According to HSE06 + spin-orbit coupling, the junction between GaAs and Al0.625Ga0.375As0.75P0.25, pseudomorphic on GaAs(001) has a conduction band offset of the second layer with respect to the first layer of 0.164 eV, a valence band offset of the first layer with respect to the second layer of 0.446 eV, a theoretical energy gap of the first layer of 1.304 eV and a theoretical energy gap of the second layer of 1.914 eV.
According to HSE06 + spin-orbit coupling, the junction between MgSe0.1875S0.8125 and Sn0.09375Ge0.90625, pseudomorphic on Ge(110) (remark: this method failed a lab check: barrier for electrons) has a conduction band offset of the second layer with respect to the first layer of -0.597 eV.
At the r2SCAN+rVV10 level, P4/mmm MnPt(001) on I4mm BaSrTi2O6(110) [perovskite (100)] shows a minimum interfacial distance of 1.97 angstrom and an interfacial dipole of 0.36 eV.
At the HSE level, Pt_Ti at the TiSi(101)/Si(001) interface (1.69×10¹⁴ cm⁻²) (remark: another sort of site lies lower; a lone dopant may differ; an idealized interface; the same calculation in r2SCAN failed its lab check) shows an interface segregation energy with respect to a bulk-like site in TiSi of -0.04 eV and a dopant-induced shift of the electron Schottky barrier of 0.00 eV.
According to r2SCAN+rVV10, cubic ZrO2(110) on Gd3NbO7(100) has a work of interfacial separation of 2.07 J m⁻², a minimum interfacial distance of 1.96 angstrom and an interfacial dipole of 1.17 eV.
At the r2SCAN+rVV10 level, Sc(0001) on TaSi2(10−11) (C40 structure) (remark: this method failed its lab check) shows a work of separation (WoS) of 3.27 J m⁻², a W_ad (capped at 2γ_metal) of 3.00 J m⁻² and a Young contact angle θ_Y of 0 degrees.
According to r2SCAN+rVV10, MgGeN2(010) on Mg3P2O8(011) has a work of interfacial separation of 0.84 J m⁻², a minimum interfacial distance of 1.94 angstrom and an interfacial dipole of -0.63 eV.
According to HSE06 + spin-orbit coupling, the junction between ZnTe0.125S0.875 and Ga0.8125Al0.1875P, pseudomorphic on ZnTe0.125S0.875(110) has a valence band offset of the first layer with respect to the second layer of -0.481 eV, a theoretical energy gap of the first layer of 2.621 eV and a theoretical energy gap of the second layer of 2.231 eV.
According to r2SCAN+rVV10, Hf(0001) on HfO2(001) (baddeleyite structure) has an interfacial separation of 1.01 angstrom.
At the HSE06 + spin-orbit coupling level, the junction between In0.4375Al0.3125Ga0.25P and GaAs, pseudomorphic on GaAs0.75P0.25(001) shows a conduction band offset of the second layer with respect to the first layer of -0.143 eV, a valence band offset of the first layer with respect to the second layer of -0.680 eV, a theoretical energy gap of the first layer of 2.184 eV and a theoretical energy gap of the second layer of 1.361 eV.
At the HSE06 + spin-orbit coupling level, the junction between Ge0.25Si0.75 and Sn0.09375Si0.90625, pseudomorphic on Ge0.25Si0.75(001) shows a conduction band offset of the second layer with respect to the first layer of -0.074 eV, a valence band offset of the first layer with respect to the second layer of -0.128 eV, a theoretical energy gap of the first layer of 1.020 eV and a theoretical energy gap of the second layer of 0.818 eV.
According to r2SCAN+rVV10 with HSE06 band edges, monolayer Bi2Se3 on PtTe (remark: this method failed a lab check: a barrier's change between two contacts, against spectra) has a Schottky barrier to the valence band of 1.387 eV.
According to r²SCAN, amorphous SiO2/largely crystalline HfO2 with an oxide layer of 75% Ce and 25% Nb (remark: a learned potential made the glass) has a shift in threshold voltage of -0.548 V, an added stack thickness Δt of 3.092 angstrom and a formation energy E_f per cation (crystalline oxide reference) of 0.404 eV.
At the HSE level, Mg impurity on the Ga site at the Pt(311)/GaN(10-10) interface (2.02×10¹⁴ cm⁻²) (remark: an idealized interface; the same calculation in r2SCAN failed its lab check on Si and Ge) shows an energy difference ΔE (Ga site in the bulk-like region of GaN minus main interfacial site) of 1.76 eV, a solute energy measured from the principal interface site (substitutional for Ga, third GaN atomic plane) of 0.97 eV and a relative energy when substituting for Ga in the first GaN atomic layer (main interface site = 0) of 0.00 eV.
At the r2SCAN+rVV10 level, a Pt(001) coating on TiO2(001) (anatase type) (remark: this method failed a lab check: a work of adhesion's change between two substrates) shows a work of separation (WoS) of 1.43 J m⁻², a W_ad (capped at 2γ_metal) of 1.43 J m⁻² and a Young contact angle θ_Y of 115 degrees.
At the r2SCAN with HSE06 band edges level, crystalline HfTaC2/a-HfO2, with 7 O/nm² at the interface (remark: a learned potential made the glass; doubtful) shows a Schottky barrier to the valence band of 4.181 eV.
At the r2SCAN+rVV10 with HSE06 band edges level, the PbFI/WS2 vdW heterojunction shows a conduction band offset of the top layer with respect to the bottom layer of -0.381 eV.
According to r2SCAN+rVV10, the AlAs(100)/ZnSe(100) interface, fit 2 (remark: this method missed its lab check) has a conduction band offset of the film with respect to the substrate of -0.07 eV.
At the r2SCAN+rVV10 level, a Cu(001) coating on β-YF3-type YF3(111) (remark: this method failed a lab check: a work of adhesion's change between two substrates) shows a work of separation (WoS) of 0.59 J m⁻², a W_ad (capped at 2γ_metal) of 0.59 J m⁻² and a Young contact angle θ_Y of 135 degrees.
At the r2SCAN with HSE06 band edges level, Ta3B4 on a c-BN(001) substrate (remark: this method failed its lab check) shows a Schottky barrier to the conduction band of 3.01 eV and a Schottky barrier to the valence band of 2.77 eV.
At the r2SCAN+rVV10 level, TaO2(100) on Sr4As2O(001) shows a minimum interfacial distance of 2.33 angstrom and an interfacial dipole of 1.56 eV.
At the r²SCAN level, Se in place of Si at the interface of Er3Si5(11-21) on Si(001) (1.69×10¹⁴ per cm²) (remark: another sort of site lies lower; a lone dopant may differ; an idealized interface; this method failed its lab check) shows a solute energy measured from the principal interface site (substitutional for Si, third Er3Si5 atomic plane) of 0.23 eV and an energy difference ΔE (Si site in the bulk-like region of Er3Si5 minus main interfacial site) of 0.00 eV.
At the HSE06 + spin-orbit coupling level, the junction between Al0.125Ga0.875As0.8125Sb0.1875 and Cd0.0625Mg0.9375S0.6875Se0.3125, pseudomorphic on Ge(110) (remark: this method failed a lab check: barrier for electrons) shows a conduction band offset of the second layer with respect to the first layer of 0.171 eV.
According to r2SCAN+rVV10, an Ir(001) coating on Ti-terminated 211 MAX-type Ti2SnC(0001) (remark: this method failed its lab check) has a work of separation (WoS) of 6.95 J m⁻², a W_ad (capped at 2γ_metal) of 6.95 J m⁻² and a Young contact angle θ_Y of 17 degrees.